At the a collision-limit estimate on CCSD(T)//PBE0-D3(BJ) with Lindemann falloff level, the gas-phase reaction CH3CH(CH3)NC(CH3)NC(CH3)CH3 → CH3CHNC(CH3)NC(CH3)CH3 + CH3 (remark: not checked against measurements) shows a log10 of an upper bound on the rate constant in s⁻¹ (300 °C, in 100 Pa of N2) of -9.7. According to r²SCAN+rVV10, tetragonal (P42/nmc) ZrO2 with Ti on 6.25% of the cation sites (clamped to the polar phase's (001) plane at +1% biaxial strain, in its own lowest orientation, one quasi-random Zr30Ti2O64 cell) (remark: the tetragonal cell is distorted, and is tetragonal only on average) has an effective coordination number of Ti of 4.4, a mean bond length of Ti of 1.898 Å, an effective coordination number of Zr of 6.2, a mean bond length of Zr of 2.136 Å, an effective coordination number of O of 3.0 and a mean bond length of O of 2.118 Å. According to transition-state theory on optB88-vdW//r²SCAN+rVV10, the reaction [C4H10O3P]* + Mo(CO)6 → [C4H10O3P]Mo(CO)5* + CO at a full inhibitor layer of butylphosphonic acid (bound by BuPO3H2 + OH* → PC4H10O3* + H2O; 3.4 per nm²) on OH-terminated amorphous SiO2 (4.1 OH nm⁻²) (at a gas pressure of 10 Pa, in a 1.45 nm² simulation cell) (remark: not checked against measurements; an unconfirmed saddle; one patch of a glass that a learned potential made; the separated products may be too high; the slab has a lower form; with estimated vibrations) has a log10 of the net rate per site in s⁻¹, ignoring competing reactions (150 °C) of -5.4, a log10 of the net rate per site in s⁻¹, ignoring competing reactions (250 °C) of -4.3 and a log10 of the net rate per site in s⁻¹, ignoring competing reactions (350 °C) of -3.5. According to PW6B95-D3(BJ)//ωB97X-D3(BJ), gas-phase ligand exchange between MoF6 and AlH3 to form MoHF5 and AlH2F (remark: not checked against measurements) has a reaction enthalpy at 298 K of -73.8 kJ/mol. At the transition-state theory on optB88-vdW//r²SCAN+rVV10 level, RuO4 adsorbed on a full inhibitor layer of acetylacetone (enol) (bound by Hacac → C5H7O2* + ½ H2; 2.5 per nm²), less one molecule per cell, on bare Ru(0001) (1.57 nm² cell) (remark: not checked against measurements; with estimated vibrations) shows a Arrhenius activation energy of molecular desorption (250 °C) of 4.10 eV, a log10 of the rate constant of molecular desorption in s⁻¹ (150 °C) of -31.2, a log10 of the rate constant of molecular desorption in s⁻¹ (250 °C) of -21.8 and a log10 of the rate constant of molecular desorption in s⁻¹ (350 °C) of -15.5. At the harmonic transition-state theory on r²SCAN+rVV10//rev-vdW-DF2 level, the reaction cyclo[CH2CH2CHCHCH2CHCHCH]* → cyclo[CH2CHCHCHCH2CHCHCH]* + H* on Rh(111) (remark: the same calculation in rev-vdW-DF2 missed its lab check on barriers; the slab's lower magnetic state isn't used) shows a log10 of the forward rate constant in s⁻¹ (200 °C) of 10.1, a log10 of the forward rate constant in s⁻¹ (300 °C) of 10.6, a log10 of the forward rate constant in s⁻¹ (400 °C) of 11.0 and a log10 of the backward rate constant in s⁻¹ (300 °C, per site at unit coverages) of 5.4. According to HSE, (La,Gd):HfO2, tetragonal P42/nmc, 3.12% La plus 3.12% Gd cation-site substitution with compensating vacancies on 1.56% of O sites (zero stress, one Hf30LaGdO63 special quasirandom structure (SQS)) (remark: the same calculation in r2SCAN+rVV10 missed its lab check; the tetragonal cell is distorted, and is tetragonal only on average) has a mean static permittivity (at fixed strain) of 30.0, a lowest principal static permittivity (at fixed strain) of 21.3, a middle principal static permittivity (at fixed strain) of 30.2 and a highest principal static permittivity (at fixed strain) of 38.3. According to PBE0-D3(BJ)//ωB97X-D3(BJ), the gas-phase dissociative ionization e⁻ + TaF4(OiPr) → TaF3(OiPr)⁺ + F + 2 e⁻ (remark: not checked against measurements) has a thermochemical threshold energy at 0 K of 12.31 eV. According to transition-state theory on r²SCAN+rVV10, the reaction N-H* + MoO2Br2 → N-MoO2Br* + HBr at a full inhibitor layer of acetic acid (bound by AcOH + NH2* → C2H3O2* + NH3; 4.3 per nm²), less one molecule per cell, on amorphous Si3N4 with 4.3 NH2 and 4.3 NH per nm² (1.16 nm² cell, gas at 10 Pa) (remark: not checked against measurements; its edge-sharing tetrahedra may be unusually reactive; one patch of a glass that a learned potential made; the slab has a lower form; with estimated vibrations) has a log10 of the net rate per site in s⁻¹, ignoring competing reactions (250 °C) of 0.1, a log10 of the net rate per site in s⁻¹, ignoring competing reactions (400 °C) of -0.1 and a log10 of the net rate per site in s⁻¹, ignoring competing reactions (550 °C) of -0.2. At the PBEsol + harmonic transition-state theory on rescaled r²SCAN geometries and vibrations level, interstitial O diffusion in Mo3Al (Pm-3n) (O2 atmosphere at 1 bar, treated as a dilute solid solution with no compound precipitation) (remark: not checked against measurements) shows a log10 of the permeability in atoms/(m s) (100 °C) of 13.6, a log10 of the permeability in atoms/(m s) (400 °C) of 15.6 and a log10 of the permeability in atoms/(m s) (800 °C) of 16.6. According to ωB97X-D3(BJ), the gas-phase oxidative addition IrCp + SiH4 → IrH(SiH3)Cp has a Si-H distance (broken bond, in the product) of 2.58 Å, a Si-H Mayer bond order (broken bond, in the product) of 0.07, a Ir-Si distance (new bond in the product) of 2.34 Å, a Ir-Si Mayer bond order (new bond in the product) of 1.01, a Ir-H distance (new bond in the product) of 1.61 Å and a Ir-H Mayer bond order (new bond in the product) of 0.87. According to r²SCAN+rVV10 on r²SCAN geometries, an extra cobalt atom in organosilicate glass (SiCOH) in which every Si bears one methyl group (charge state q = 0, lowest-energy site per supercell, averaged over supercells) (remark: not checked against measurements; the glass is a bond-switching model) has a solution energy (against bulk Co) of 3.40 eV and a solution energy (against a free Co atom) of -1.49 eV.